DFT results

Within HISS, Sr4PN3 in Cm (remark: doubtful: it relaxed to a cell whose proportions differ from the given one's by over 8%) is found to have a mixing enthalpy with respect to C2/m SrN and C2/m SrP of 2.623 meV per atom.

Within DFT-HSE06, NP3Sr4 in No. 8 (remark: doubtful: the cell and its end members may not have kept one structure) is found to have a mixing enthalpy with respect to C2/m SrN and C2/m SrP of 8.348 meV per atom.